Relaxed structures from a DFT study of Ca on Al's site next to a vacancy of N in AlN (P63mc)

They can include metastable forms and reference structures, such as a clean host or a free molecule. Learned potentials proposed many of the starting structures, and made any amorphous part.

A periodic cell (Al149CaN149, charge +2), relaxed in HSE06:
299
Lattice="15.5237 0 0 -7.7618 13.4439 0 0 0 14.9044" pbc="T T T"
Al 3.119 1.815 0
Al 6.215 1.795 -0.001
Al 7.762 4.475 -0.001
Al 6.197 7.146 0
Al 9.324 7.144 0.001
Al -4.639 9.849 0.001
Al -3.077 12.552 0.001
Al 7.765 11.649 1.708
N 0.013 1.804 1.871
N 3.105 1.795 1.903
N 6.207 1.793 1.9
N 9.309 1.795 1.893
N 12.401 1.805 1.869
N -1.555 4.481 1.895
N 1.553 4.486 1.889
N 4.658 4.48 1.893
N 7.76 4.483 1.9
N 10.862 4.482 1.891
N -3.105 7.172 1.897
N -0.002 7.171 1.893
N 3.1 7.167 1.889
N 6.207 7.168 1.903
N 9.315 7.168 1.903
N 4.653 9.842 1.871
N 7.762 9.83 1.871
N -4.661 9.861 1.904
N -1.554 9.858 1.897
N 1.551 9.861 1.895
N -3.102 12.548 1.903
N -6.185 12.562 1.871
N -0.002 12.551 1.891
N 3.085 12.557 1.869
N 6.189 12.559 1.925
Al 1.545 0.914 2.458
Al 4.661 0.9 2.476
Al 7.764 0.897 2.48
Al 10.863 0.898 2.478
Al 13.962 0.966 2.473
Al 0.001 3.599 2.48
Al 3.102 3.599 2.469
Al 6.209 3.585 2.479
Al 9.315 3.583 2.48
Al 12.414 3.588 2.485
Al -1.55 6.273 2.48
Al 1.547 6.277 2.478
Al 4.644 6.27 2.469
Al 7.76 6.268 2.476
Al 10.877 6.264 2.473
Al -3.096 8.957 2.483
Al 0.002 8.96 2.481
Al 3.093 8.955 2.48
Al 6.19 8.96 2.458
Al 9.323 8.954 2.463
Al -4.645 11.648 2.463
Al -1.539 11.647 2.473
Al 4.592 11.625 2.473
Al 1.547 11.654 2.485
N 13.992 1.061 4.317
N 4.525 11.551 4.317
N 1.546 0.907 4.374
N 4.644 0.891 4.387
N 7.758 0.897 4.379
N 10.87 0.894 4.375
N 0.02 3.622 4.377
N 3.103 3.608 4.371
N 6.205 3.587 4.379
N 9.311 3.588 4.379
N 12.41 3.601 4.38
N -1.55 6.278 4.378
N 1.547 6.277 4.376
N 4.637 6.264 4.371
N 7.76 6.287 4.387
N 10.887 6.261 4.372
N 3.083 8.927 4.377
N 9.339 8.941 4.374
N -3.108 8.964 4.385
N -0.003 8.958 4.378
N 6.197 8.963 4.374
N -4.626 11.64 4.374
N -1.531 11.64 4.372
N 1.534 11.651 4.38
Ca 6.51 12.374 4.757
Al 6.219 1.798 4.968
Al 9.321 1.788 4.963
Al 12.43 1.797 4.961
Al -0.023 1.855 4.979
Al 3.134 1.86 4.964
Al -1.556 4.486 4.961
Al 1.551 4.505 4.972
Al 4.658 4.481 4.967
Al 7.762 4.471 4.968
Al 10.871 4.468 4.969
Al 6.165 7.111 4.964
Al 9.359 7.097 4.966
Al -3.091 7.165 4.967
Al -0.001 7.17 4.966
Al 3.084 7.159 4.972
Al -4.635 9.846 4.994
Al -1.541 9.85 4.968
Al 4.592 9.847 4.979
Al 1.547 9.86 4.961
Al -3.019 12.545 4.966
Al 3.106 12.536 4.961
Al 0.013 12.551 4.969
Al 7.773 9.352 5.151
Al -5.765 12.791 5.151
N 0.003 1.797 6.876
N 3.093 1.782 6.858
N 6.204 1.792 6.862
N 9.313 1.793 6.861
N 12.424 1.789 6.867
N -1.553 4.482 6.861
N 1.554 4.483 6.868
N 4.657 4.481 6.862
N 7.759 4.486 6.862
N 10.863 4.484 6.865
N -3.107 7.171 6.864
N -0.001 7.17 6.864
N 3.104 7.167 6.868
N 6.213 7.186 6.858
N 9.311 7.183 6.859
N -4.657 9.859 6.884
N -1.554 9.86 6.864
N 1.551 9.859 6.861
N 4.654 9.854 6.876
N 7.77 9.861 6.887
N -6.207 12.539 6.887
N -3.118 12.543 6.859
N -0.004 12.549 6.865
N 3.11 12.544 6.867
N 6.246 12.526 7.013
Al 10.87 0.894 7.445
Al 12.42 3.58 7.448
Al 1.557 11.653 7.448
Al 1.533 0.934 7.506
Al 4.661 0.9 7.457
Al 7.765 0.898 7.45
Al 13.967 0.881 7.467
Al -0.005 3.596 7.458
Al 3.102 3.593 7.457
Al 6.21 3.585 7.453
Al 9.314 3.582 7.45
Al -1.55 6.272 7.45
Al 1.549 6.276 7.456
Al 4.648 6.272 7.457
Al 7.761 6.269 7.457
Al 10.875 6.266 7.458
Al 9.351 8.948 7.514
Al -3.088 8.953 7.462
Al 0.003 8.962 7.45
Al 3.093 8.961 7.458
Al 6.167 8.96 7.506
Al -4.627 11.627 7.514
Al -1.542 11.648 7.458
Al 4.668 11.663 7.467
Al 7.756 11.654 7.548
N 4.655 0.895 9.348
N 7.758 0.898 9.345
N 10.865 0.897 9.346
N 3.105 3.582 9.348
N 6.208 3.586 9.347
N 9.311 3.587 9.345
N 12.417 3.589 9.346
N -1.554 6.276 9.346
N 1.552 6.274 9.35
N 4.66 6.275 9.348
N 7.761 6.276 9.348
N 10.864 6.277 9.349
N -0.003 8.963 9.346
N -1.557 11.652 9.349
N 1.548 11.651 9.346
N 1.552 0.887 9.383
N 13.974 0.905 9.38
N 0.002 3.588 9.352
N -3.106 8.963 9.354
N 3.103 8.96 9.352
N 6.217 8.967 9.383
N 9.313 8.962 9.387
N 4.65 11.645 9.38
N 7.791 11.634 9.42
N -4.657 11.653 9.387
Al 3.114 1.798 9.947
Al 6.213 1.794 9.936
Al 9.313 1.793 9.93
Al 12.412 1.798 9.934
Al -1.556 4.484 9.933
Al 1.552 4.485 9.937
Al 4.658 4.48 9.937
Al 7.762 4.477 9.936
Al 10.865 4.479 9.932
Al -3.102 7.166 9.939
Al -0.002 7.171 9.934
Al 3.101 7.169 9.937
Al 6.209 7.159 9.947
Al -1.548 9.858 9.939
Al 1.548 9.86 9.933
Al 6.206 12.549 9.937
Al 0.001 12.55 9.932
Al 3.096 12.551 9.934
Al -0.009 1.805 9.952
Al 9.315 7.154 9.952
Al -4.644 9.851 9.964
Al 4.642 9.86 9.952
Al 7.765 9.852 9.999
Al -6.202 12.548 9.999
Al -3.091 12.555 9.952
N 0.001 1.8 11.844
N 3.112 1.796 11.837
N 6.208 1.794 11.832
N 9.308 1.796 11.826
N 12.412 1.797 11.831
N -1.554 4.485 11.828
N 1.554 4.482 11.832
N 4.658 4.481 11.832
N 7.76 4.482 11.832
N 10.862 4.483 11.828
N -3.106 7.17 11.835
N -0.002 7.171 11.83
N 3.105 7.168 11.832
N 6.21 7.162 11.837
N 9.313 7.163 11.842
N -1.553 9.86 11.835
N 1.548 9.859 11.828
N 4.651 9.853 11.844
N -3.1 12.552 11.842
N -0.003 12.55 11.828
N 3.097 12.551 11.831
N -4.652 9.856 11.85
N 7.763 9.863 11.906
N -6.213 12.544 11.906
N 6.217 12.543 11.872
Al 1.557 0.924 12.418
Al 4.663 0.902 12.426
Al 7.762 0.898 12.416
Al 10.858 0.901 12.409
Al 13.963 0.914 12.405
Al -0.003 3.599 12.416
Al 3.106 3.593 12.419
Al 6.21 3.585 12.419
Al 9.313 3.584 12.416
Al 12.416 3.592 12.411
Al -1.551 6.274 12.418
Al 1.549 6.276 12.415
Al 4.651 6.269 12.419
Al 7.76 6.265 12.426
Al 10.871 6.267 12.421
Al 6.188 8.945 12.418
Al 9.333 8.945 12.425
Al -3.093 8.955 12.426
Al 0 8.961 12.418
Al 3.091 8.957 12.416
Al -4.632 11.644 12.425
Al 4.638 11.65 12.405
Al -1.544 11.651 12.421
Al 1.545 11.65 12.411
Al 7.753 11.656 12.467
N 1.562 0.927 14.31
N 4.657 0.898 14.325
N 7.759 0.897 14.314
N 10.859 0.9 14.304
N 13.962 0.922 14.308
N -0.002 3.598 14.31
N 3.105 3.593 14.317
N 6.209 3.585 14.318
N 9.312 3.587 14.314
N 12.417 3.597 14.306
N -1.552 6.276 14.315
N 1.548 6.276 14.311
N 4.65 6.27 14.316
N 7.761 6.273 14.325
N 10.872 6.27 14.318
N 6.187 8.939 14.31
N 9.337 8.942 14.319
N -3.099 8.959 14.322
N -0.002 8.961 14.315
N 3.093 8.958 14.31
N -4.628 11.642 14.319
N -1.547 11.649 14.319
N 1.541 11.647 14.306
N 4.631 11.646 14.308
N 7.755 11.655 14.505
Al 7.758 9.746 14.838
Al -6.113 12.607 14.838
Al -0.001 1.817 14.888
Al 9.31 1.795 14.9
Al 12.395 1.817 14.888
Al -1.556 4.487 14.901
Al 1.549 4.49 14.897
Al 4.658 4.481 14.899
Al 10.865 4.478 14.899
Al -3.099 7.165 14.903
Al -0.001 7.171 14.9
Al 3.095 7.168 14.897
Al 4.635 9.848 14.888
Al -1.545 9.856 14.903
Al 1.545 9.859 14.9
Al 0.002 12.55 14.899
Al 3.072 12.556 14.888
Al 6.101 12.61 14.868

A periodic cell (Al149CaN149, charge +1, net moment 1 μB), relaxed in HSE06:
299
Lattice="15.5237 0 0 -7.7618 13.4439 0 0 0 14.9044" pbc="T T T"
Al 3.115 1.809 0.001
Al 6.212 1.795 -0.001
Al 4.657 4.481 -0.001
Al 7.761 4.477 -0.001
Al 6.2 7.152 0.001
Al 7.775 11.643 1.848
N 0.015 1.803 1.867
N 3.103 1.793 1.903
N 6.206 1.794 1.898
N 9.306 1.797 1.894
N 12.395 1.808 1.865
N -1.555 4.48 1.896
N 1.555 4.484 1.891
N 4.656 4.481 1.897
N 7.758 4.483 1.898
N 10.86 4.484 1.891
N -3.105 7.169 1.896
N 0 7.17 1.895
N 3.103 7.166 1.891
N 6.208 7.171 1.903
N 9.315 7.166 1.896
N 4.655 9.84 1.867
N 7.767 9.819 1.864
N -4.655 9.857 1.895
N -1.552 9.859 1.896
N 1.552 9.861 1.896
N -3.101 12.548 1.896
N -6.173 12.562 1.864
N -0.006 12.551 1.891
N 3.078 12.56 1.865
N 6.188 12.56 1.936
Al 1.545 0.909 2.47
Al 4.659 0.898 2.482
Al 7.76 0.897 2.482
Al 10.86 0.9 2.479
Al 13.959 0.975 2.471
Al 0.003 3.595 2.482
Al 3.102 3.591 2.48
Al 6.208 3.585 2.482
Al 9.312 3.585 2.482
Al 12.41 3.591 2.487
Al -1.55 6.272 2.483
Al 1.551 6.274 2.481
Al 4.65 6.272 2.48
Al 7.761 6.27 2.482
Al 10.872 6.268 2.48
Al 9.331 8.949 2.469
Al -3.094 8.956 2.482
Al 0.002 8.961 2.483
Al 3.097 8.954 2.482
Al 6.195 8.962 2.47
Al -4.637 11.643 2.469
Al -1.545 11.65 2.48
Al 4.583 11.622 2.471
Al 1.542 11.655 2.487
N 13.976 1.109 4.305
N 4.475 11.54 4.305
N 1.532 0.873 4.38
N 4.649 0.893 4.385
N 7.754 0.899 4.381
N 10.863 0.898 4.376
N 0.024 3.624 4.378
N 3.103 3.586 4.38
N 6.206 3.587 4.38
N 9.307 3.589 4.381
N 12.399 3.617 4.38
N -1.55 6.277 4.379
N 1.552 6.273 4.378
N 4.655 6.274 4.38
N 7.761 6.282 4.385
N 10.872 6.273 4.378
N 3.082 8.922 4.378
N 9.349 8.937 4.371
N -3.098 8.958 4.381
N -0.002 8.958 4.379
N 6.219 8.991 4.38
N -4.618 11.633 4.371
N -1.549 11.646 4.378
N 1.514 11.652 4.38
Ca 6.419 12.426 4.784
Al -0.017 1.85 4.973
Al 3.111 1.809 4.971
Al 6.211 1.797 4.968
Al 9.314 1.792 4.965
Al 12.417 1.817 4.962
Al -1.555 4.484 4.961
Al 1.558 4.497 4.974
Al 4.658 4.48 4.968
Al 7.758 4.478 4.968
Al 10.86 4.483 4.971
Al 9.333 7.132 4.973
Al -3.097 7.164 4.968
Al 0.002 7.169 4.966
Al 3.093 7.156 4.974
Al 6.198 7.156 4.971
Al 7.812 9.646 5.047
Al -4.63 9.843 4.982
Al 4.598 9.845 4.973
Al -1.543 9.854 4.967
Al 1.548 9.86 4.961
Al -3.062 12.55 4.973
Al 3.082 12.536 4.962
Al -6 12.611 5.047
Al -0.006 12.552 4.971
N 0.002 1.795 6.873
N 3.097 1.786 6.866
N 6.205 1.793 6.864
N 9.312 1.794 6.863
N 12.42 1.793 6.869
N -1.552 4.481 6.862
N 1.555 4.483 6.87
N 4.657 4.481 6.864
N 7.759 4.485 6.864
N 10.862 4.484 6.868
N -3.105 7.169 6.865
N 0.001 7.169 6.864
N 3.104 7.166 6.87
N 6.211 7.179 6.866
N 9.315 7.175 6.868
N -4.655 9.857 6.876
N -1.552 9.859 6.865
N 1.552 9.859 6.862
N 4.655 9.855 6.873
N 7.773 9.858 6.884
N -6.204 12.538 6.884
N -3.109 12.544 6.868
N -0.005 12.55 6.868
N 3.104 12.546 6.869
N 6.233 12.534 7.043
Al 10.869 0.895 7.447
Al 12.418 3.583 7.449
Al -1.55 6.271 7.449
Al 0.003 8.961 7.449
Al 1.554 11.653 7.449
Al 1.542 0.912 7.478
Al 4.658 0.898 7.455
Al 7.762 0.898 7.45
Al 13.967 0.888 7.474
Al -0.002 3.59 7.455
Al 3.103 3.588 7.454
Al 6.209 3.585 7.452
Al 9.313 3.583 7.45
Al 1.551 6.274 7.456
Al 4.653 6.273 7.454
Al 7.761 6.272 7.455
Al 10.872 6.269 7.457
Al -3.093 8.955 7.457
Al 3.099 8.961 7.455
Al 6.19 8.963 7.478
Al 9.335 8.951 7.489
Al -4.637 11.638 7.489
Al -1.546 11.649 7.457
Al 4.662 11.659 7.474
Al 7.762 11.651 7.531
N 4.656 0.896 9.349
N 7.758 0.898 9.347
N 10.864 0.897 9.349
N 3.105 3.583 9.349
N 6.208 3.585 9.348
N 9.311 3.587 9.347
N 12.417 3.59 9.348
N -1.552 6.275 9.346
N 4.658 6.274 9.349
N 7.762 6.274 9.349
N -0.001 8.962 9.346
N 1.547 11.65 9.348
N 1.552 0.888 9.371
N 13.972 0.912 9.385
N 0.002 3.588 9.352
N 1.552 6.274 9.351
N 10.866 6.276 9.35
N -3.104 8.962 9.352
N 3.103 8.959 9.352
N 6.216 8.967 9.371
N 9.314 8.961 9.375
N -1.555 11.65 9.35
N 4.643 11.642 9.385
N 7.79 11.635 9.413
N -4.656 11.652 9.375
Al -0.004 1.802 9.947
Al 3.11 1.796 9.939
Al 6.211 1.794 9.935
Al 9.312 1.793 9.93
Al 12.412 1.799 9.937
Al -1.554 4.483 9.932
Al 1.553 4.483 9.935
Al 4.658 4.481 9.935
Al 7.761 4.479 9.935
Al 10.864 4.48 9.932
Al -3.102 7.167 9.936
Al -0.001 7.17 9.934
Al 3.103 7.168 9.935
Al 6.209 7.164 9.939
Al 9.315 7.158 9.943
Al -1.549 9.858 9.936
Al 1.55 9.859 9.932
Al 4.647 9.857 9.947
Al 0 12.55 9.932
Al 3.095 12.549 9.937
Al 6.208 12.548 9.923
Al -3.095 12.552 9.943
Al -4.648 9.853 9.95
Al 7.766 9.852 9.982
Al -6.202 12.547 9.982
N 0.002 1.799 11.843
N 3.11 1.796 11.833
N 6.208 1.794 11.832
N 9.308 1.796 11.827
N 12.411 1.798 11.835
N -1.554 4.484 11.828
N 1.554 4.482 11.831
N 4.657 4.481 11.832
N 7.759 4.481 11.832
N 10.862 4.482 11.828
N -3.105 7.169 11.833
N -0.001 7.17 11.831
N 3.105 7.167 11.832
N 6.209 7.163 11.833
N 9.313 7.164 11.837
N -4.651 9.855 11.842
N -1.552 9.859 11.833
N 1.549 9.858 11.828
N 4.652 9.853 11.843
N -3.1 12.551 11.837
N -0.003 12.55 11.828
N 3.096 12.551 11.835
N 7.763 9.861 11.891
N -6.211 12.545 11.891
N 6.216 12.544 11.861
Al 1.557 0.917 12.414
Al 4.661 0.9 12.421
Al 7.761 0.898 12.416
Al 10.857 0.901 12.41
Al 13.965 0.908 12.405
Al -0.001 3.596 12.416
Al 3.106 3.59 12.418
Al 6.209 3.585 12.419
Al 9.312 3.585 12.416
Al 12.416 3.592 12.412
Al -1.551 6.273 12.418
Al 1.551 6.274 12.416
Al 4.653 6.27 12.418
Al 7.76 6.268 12.421
Al 10.87 6.268 12.418
Al 6.193 8.947 12.414
Al 9.33 8.948 12.419
Al -3.095 8.956 12.421
Al 0.001 8.961 12.418
Al 3.094 8.958 12.416
Al -4.637 11.644 12.419
Al 1.545 11.65 12.412
Al -1.546 11.65 12.418
Al 4.643 11.65 12.405
Al 7.754 11.656 12.457
N 1.561 0.92 14.306
N 4.656 0.897 14.321
N 7.758 0.897 14.314
N 10.857 0.901 14.303
N 13.963 0.914 14.311
N -0.002 3.596 14.31
N 3.105 3.59 14.316
N 6.208 3.586 14.318
N 9.311 3.587 14.314
N 12.417 3.597 14.306
N -1.551 6.275 14.315
N 1.55 6.275 14.312
N 4.653 6.27 14.316
N 7.76 6.273 14.321
N 10.871 6.271 14.315
N 6.193 8.942 14.306
N 9.334 8.945 14.313
N -3.098 8.958 14.318
N -0.001 8.961 14.315
N 3.094 8.958 14.31
N -4.632 11.642 14.313
N -1.548 11.648 14.315
N 1.54 11.647 14.306
N 4.637 11.649 14.311
N 7.756 11.654 14.474
Al 7.761 9.768 14.844
Al -6.132 12.593 14.844
Al 0.001 1.811 14.886
Al 9.308 1.796 14.901
Al 12.397 1.813 14.885
Al -1.555 4.485 14.902
Al 1.551 4.487 14.9
Al 10.865 4.48 14.9
Al 9.322 7.149 14.903
Al -3.1 7.165 14.902
Al 0 7.17 14.901
Al 3.099 7.168 14.9
Al -4.641 9.849 14.9
Al 4.641 9.848 14.886
Al -1.546 9.857 14.902
Al 1.547 9.859 14.902
Al 0 12.549 14.9
Al -3.083 12.551 14.903
Al 3.076 12.556 14.885
Al 6.127 12.595 14.881

A periodic cell (Al149CaN149), relaxed in HSE06:
299
Lattice="15.5237 0 0 -7.7618 13.4439 0 0 0 14.9044" pbc="T T T"
Al 3.109 1.795 0.001
Al 6.211 1.793 -0.001
Al 9.312 1.794 0
Al -1.552 4.481 0
Al 4.657 4.481 0
Al 7.762 4.48 -0.001
Al 0.002 7.169 -0.001
Al 6.209 7.165 0.001
Al 1.553 9.859 0
Al 6.207 12.549 0.031
N 0.019 1.804 1.871
N 3.107 1.791 1.901
N 6.208 1.794 1.897
N 9.308 1.796 1.897
N 12.4 1.803 1.87
N -1.552 4.479 1.898
N 1.557 4.484 1.892
N 4.657 4.481 1.898
N 7.759 4.482 1.897
N 10.862 4.482 1.892
N -3.102 7.166 1.895
N 0.002 7.169 1.897
N 3.105 7.165 1.892
N 6.211 7.169 1.901
N 9.318 7.16 1.892
N 4.657 9.837 1.871
N 7.778 9.831 1.885
N -4.646 9.852 1.891
N -1.548 9.859 1.895
N 1.555 9.86 1.898
N -6.177 12.548 1.884
N -3.094 12.549 1.892
N -0.003 12.551 1.892
N 3.086 12.559 1.87
N 6.229 12.537 1.988
Al 7.825 11.615 2.384
Al 1.549 0.902 2.473
Al 4.66 0.897 2.482
Al 7.761 0.897 2.484
Al 10.864 0.898 2.482
Al 13.968 0.962 2.479
Al 0.005 3.591 2.485
Al 3.104 3.587 2.483
Al 6.209 3.586 2.483
Al 9.313 3.586 2.484
Al 12.413 3.587 2.488
Al -1.549 6.271 2.485
Al 1.554 6.273 2.483
Al 4.655 6.274 2.483
Al 7.763 6.271 2.482
Al 10.871 6.267 2.482
Al 9.338 8.942 2.469
Al -3.092 8.955 2.481
Al 0.005 8.961 2.485
Al 3.102 8.955 2.485
Al 6.203 8.963 2.473
Al -4.627 11.641 2.469
Al 4.599 11.622 2.479
Al -1.544 11.651 2.482
Al 1.548 11.655 2.488
N 13.967 1.144 4.307
N 4.44 11.531 4.307
N 1.527 0.868 4.378
N 4.651 0.894 4.382
N 7.752 0.901 4.383
N 10.86 0.9 4.382
N 0.025 3.631 4.38
N 3.104 3.58 4.383
N 6.206 3.587 4.381
N 9.305 3.591 4.383
N 12.392 3.63 4.382
N -1.55 6.278 4.381
N 1.554 6.273 4.38
N 4.661 6.277 4.383
N 7.76 6.28 4.382
N 10.866 6.28 4.38
N 3.078 8.918 4.38
N 9.351 8.939 4.367
N -3.092 8.955 4.378
N -0.003 8.959 4.381
N 6.222 8.998 4.378
N -4.618 11.631 4.367
N -1.558 11.649 4.38
N 1.499 11.652 4.382
Ca 6.325 12.481 4.872
Al 3.097 1.787 4.967
Al 6.205 1.797 4.968
Al 9.311 1.795 4.968
Al 12.409 1.835 4.965
Al -0.01 1.85 4.967
Al -1.555 4.485 4.963
Al 1.562 4.495 4.974
Al 4.658 4.481 4.968
Al 7.756 4.483 4.968
Al 10.853 4.494 4.973
Al -3.1 7.165 4.967
Al 0.002 7.169 4.967
Al 3.097 7.155 4.974
Al 6.21 7.179 4.967
Al 9.321 7.154 4.971
Al -4.631 9.844 4.967
Al 4.602 9.839 4.967
Al 7.826 9.811 4.952
Al -1.546 9.857 4.967
Al 1.548 9.859 4.963
Al -6.136 12.515 4.952
Al -3.087 12.55 4.971
Al 3.063 12.535 4.965
Al -0.018 12.553 4.973
N 7.768 9.877 6.845
N -6.222 12.534 6.846
N -0.003 1.799 6.87
N 3.096 1.787 6.863
N 6.203 1.795 6.866
N 9.308 1.796 6.868
N 12.413 1.8 6.873
N -1.554 4.482 6.866
N 1.555 4.484 6.872
N 4.655 4.482 6.866
N 7.756 4.486 6.866
N 10.858 4.489 6.871
N -3.106 7.171 6.866
N 0 7.17 6.866
N 3.104 7.167 6.872
N 6.21 7.18 6.863
N 9.312 7.176 6.866
N -4.655 9.858 6.863
N -1.553 9.86 6.866
N 1.551 9.86 6.866
N 4.65 9.859 6.87
N -3.111 12.547 6.866
N 3.095 12.549 6.873
N -0.01 12.551 6.871
N 6.213 12.546 7.106
Al 1.539 0.896 7.449
Al 6.203 8.975 7.449
Al 4.653 0.897 7.452
Al 7.758 0.899 7.453
Al 10.866 0.897 7.453
Al 13.963 0.905 7.492
Al -0.001 3.589 7.456
Al 3.102 3.584 7.452
Al 6.207 3.587 7.452
Al 9.31 3.587 7.453
Al 12.414 3.588 7.454
Al -1.552 6.273 7.451
Al 1.551 6.275 7.457
Al 4.657 6.276 7.452
Al 7.759 6.277 7.452
Al 10.866 6.276 7.455
Al -3.1 8.96 7.453
Al 0.001 8.963 7.45
Al 3.101 8.962 7.456
Al 9.318 8.964 7.456
Al -4.656 11.647 7.456
Al -1.555 11.651 7.456
Al 1.547 11.654 7.454
Al 4.645 11.654 7.492
Al 7.762 11.652 7.523
N 4.655 0.896 9.349
N 7.757 0.898 9.35
N 3.105 3.584 9.349
N 6.208 3.586 9.349
N 9.31 3.588 9.35
N -1.553 6.276 9.349
N 4.658 6.274 9.349
N 7.761 6.276 9.349
N -3.106 8.963 9.35
N -0.002 8.962 9.349
N 1.549 0.89 9.352
N 10.864 0.898 9.357
N 13.969 0.927 9.392
N 0.002 3.59 9.355
N 12.414 3.593 9.354
N 1.551 6.274 9.353
N 10.865 6.278 9.351
N 3.102 8.959 9.355
N 6.214 8.969 9.352
N 9.313 8.962 9.351
N 4.629 11.638 9.392
N 7.79 11.635 9.404
N -4.657 11.653 9.351
N -1.557 11.651 9.351
N 1.543 11.652 9.353
Al 3.103 1.792 9.934
Al 6.207 1.794 9.936
Al 9.311 1.794 9.934
Al 12.412 1.802 9.95
Al -1.554 4.483 9.935
Al 1.553 4.483 9.936
Al 4.656 4.482 9.936
Al 7.759 4.482 9.936
Al 10.863 4.484 9.935
Al -3.104 7.17 9.936
Al -0.001 7.171 9.936
Al 3.104 7.169 9.936
Al 6.209 7.172 9.934
Al 9.313 7.168 9.936
Al -4.656 9.858 9.937
Al -1.552 9.859 9.936
Al 1.55 9.859 9.935
Al -3.104 12.549 9.936
Al -0.004 12.55 9.935
Al 3.093 12.549 9.95
Al 6.204 12.551 9.901
Al 0.001 1.8 9.95
Al 4.651 9.855 9.95
Al 7.766 9.851 9.963
Al -6.201 12.548 9.963
N 0.005 1.795 11.848
N 3.106 1.794 11.832
N 6.207 1.794 11.833
N 9.309 1.796 11.831
N 12.415 1.796 11.847
N -1.552 4.483 11.832
N 1.554 4.482 11.833
N 4.657 4.481 11.833
N 7.76 4.482 11.833
N 10.864 4.483 11.832
N -3.104 7.17 11.833
N 0 7.17 11.833
N 3.105 7.168 11.833
N 6.209 7.168 11.832
N 9.314 7.169 11.834
N -4.655 9.858 11.834
N -1.551 9.858 11.833
N 1.551 9.858 11.832
N 4.658 9.854 11.848
N -3.104 12.548 11.834
N -0.003 12.549 11.832
N 3.099 12.549 11.847
N 6.211 12.547 11.827
N 7.764 9.853 11.857
N -6.204 12.548 11.857
Al 1.557 0.902 12.424
Al 4.658 0.898 12.419
Al 7.76 0.898 12.418
Al 10.86 0.9 12.419
Al 13.97 0.891 12.418
Al 0 3.59 12.419
Al 3.105 3.586 12.419
Al 6.209 3.586 12.42
Al 9.312 3.586 12.418
Al 12.418 3.589 12.419
Al -1.551 6.273 12.42
Al 1.552 6.274 12.418
Al 4.657 6.273 12.419
Al 7.761 6.273 12.419
Al 10.868 6.272 12.418
Al -3.1 8.96 12.418
Al 0.001 8.962 12.42
Al 3.1 8.96 12.419
Al 6.207 8.956 12.424
Al 9.321 8.957 12.422
Al -4.649 11.649 12.422
Al 1.548 11.65 12.419
Al -1.55 11.651 12.418
Al 4.661 11.656 12.418
Al 7.755 11.655 12.423
N 1.56 0.898 14.317
N 4.658 0.897 14.317
N 7.76 0.897 14.316
N 10.859 0.901 14.309
N 13.972 0.888 14.329
N 0 3.59 14.313
N 3.106 3.585 14.317
N 6.209 3.585 14.318
N 9.313 3.586 14.316
N 12.42 3.591 14.312
N -1.55 6.273 14.317
N 1.553 6.274 14.315
N 4.658 6.273 14.317
N 7.762 6.273 14.317
N 10.87 6.272 14.314
N -3.098 8.959 14.315
N 0.002 8.961 14.317
N 3.1 8.96 14.313
N 6.212 8.955 14.317
N 9.324 8.956 14.318
N -4.647 11.646 14.318
N -1.55 11.649 14.314
N 1.548 11.648 14.312
N 4.664 11.655 14.329
N 7.762 11.652 14.342
Al 0.005 1.799 14.891
Al 12.41 1.797 14.89
Al 1.553 4.483 14.902
Al 10.867 4.48 14.902
Al -3.101 7.166 14.902
Al 3.104 7.169 14.902
Al 9.318 7.161 14.899
Al 7.766 9.843 14.881
Al -4.647 9.853 14.898
Al -1.547 9.858 14.902
Al 4.654 9.852 14.891
Al -3.095 12.549 14.899
Al 0.001 12.548 14.902
Al -6.193 12.552 14.88
Al 3.097 12.553 14.89
